rev-vdW-DF2 run on elementary step CHCH2CCCHCHC* + * → CHCHCCCHCHC* + H* on Ir(211) (remark: this method missed its lab check) finished: activation energy from the adsorbed reactant = 0.79 eV
r2SCAN+rVV10//rev-vdW-DF2 run on reaction RuO(cod)* → RuO* + cod* on Ru(0001), cod: 1,5-cyclooctadiene (remark: the same calculation in rev-vdW-DF2 missed its lab check; the saddle has no imaginary mode on a rigid slab; DFT didn't follow the whole path) finished: activation energy from the adsorbed reactant = 1.42 eV
optB88-vdW//rev-vdW-DF2 run on SiH2F2* decomposition to SiH2F* + F* on the Si termination of C49-TiSi2(021) in the a < c < b cell setting (remark: the same calculation in rev-vdW-DF2 missed its lab check) finished: activation energy from the adsorbed reactant = 0.68 eV, TS energy vs. gas-phase reactant = 0.46 eV
rev-vdW-DF2 run on cyclo[C(CH2CH3)(O)CHCHCHCHCH](ads) → CH3CH2C(O)CHCHCHCHCH(ads) on Mo(110) (remark: this method missed its lab check) finished: activation energy from the adsorbed reactant = 0.44 eV
RPBE//rev-vdW-DF2 run on the reaction Si2H6* → SiH3SiH2* + H* on Rh(111) precovered with 1.9 acac per nm², 1.57 nm² cell, acac: acetylacetonate (remark: an adsorbed state may be short-lived; only a state on top of the layer, and a chemisorbed one may have been missed; it may split as it lands; the saddle is mainly another motion than the bond's breaking; the reactant is unbound in this method, so this means little) finished: activation energy from the adsorbed reactant = 0.98 eV
r2SCAN+rVV10//rev-vdW-DF2 run on reaction Al(N(CH3)2)2(Me-amd)* → Al(N(CH3)2)(Me-amd)* + N(CH3)2* on Al-terminated RuAl(100), Me-amd: N,N'-dimethylacetamidinate (remark: the same calculation in rev-vdW-DF2 missed its lab check) finished: activation energy from the adsorbed reactant = 1.12 eV, TS energy vs. gas-phase reactant = -1.89 eV
optB88-vdW//rev-vdW-DF2 run on decomposition of CHCHCHCC* to CHCHCH* + C2* on the Si-terminated (10-11) facet of hexagonal-phase MoSi2 (remark: the same calculation in rev-vdW-DF2 missed its lab check) finished: activation energy from the adsorbed reactant = 2.37 eV
rev-vdW-DF2 run on surface reaction PF(ads) → F(ads) + P(ads) on Ni/Si-terminated NiSi(111) (remark: this method missed its lab check) finished: activation energy from the adsorbed reactant = 0.42 eV
rev-vdW-DF2 run on bond scission of adsorbed CCHCHCHC that gives CHCHC* and CHC* on the Si-terminated (110) surface of Mo3Si (remark: this method missed its lab check) finished: activation energy from the adsorbed reactant = 1.21 eV
optB88-vdW//rev-vdW-DF2 run on reaction Ti(NH2)CpCl* → TiCpCl* + NH2* on N/Ti-terminated TiN(100) (remark: the same calculation in rev-vdW-DF2 missed its lab check) finished: activation energy from the adsorbed reactant = 1.24 eV
r2SCAN+rVV10//rev-vdW-DF2 run on TaCl* → Ta* + Cl* on Al-terminated Al3Ta(110) (remark: the same calculation in rev-vdW-DF2 missed its lab check) finished: activation energy from the adsorbed reactant = 1.19 eV
RPBE//rev-vdW-DF2 run on Si2Cl6(ads) → SiCl2SiCl3(ads) + Cl(ads) on Si-terminated TaSi2(10-12) (remark: the reactant is unbound in this method, so this means little) finished: activation energy from the adsorbed reactant = 0.74 eV
optB88-vdW//rev-vdW-DF2 run on dissociation of adsorbed MoOBr2 into adsorbed MoOBr and Br on Mo/N-terminated β-Mo2N(001) (remark: the same calculation in rev-vdW-DF2 missed its lab check) finished: activation energy from the adsorbed reactant = 0.33 eV
RPBE//rev-vdW-DF2 run on surface reaction CH3CH(CH3)NC(CH3)NC(CH3)CH3* → CH3CH(CH3)NC(CH3)NC(CH2)CH3* + H* on the Ni-terminated δ-Ni2Si(100) surface (axes b < a < c) finished: activation energy from the adsorbed reactant = 0.73 eV, TS energy vs. gas-phase reactant = 0.13 eV
rev-vdW-DF2 run on the reaction SiH3CH2CHCH2* → SiH2CH2CHCH2* + H* on Si-terminated PtSi(011) (axes b < a < c) (remark: this method missed its lab check; the saddle has no imaginary mode on a rigid slab; the barrier may be too low, as DFT didn't follow the whole path) finished: activation energy from the adsorbed reactant = 0.34 eV, TS energy vs. gas-phase reactant = -1.37 eV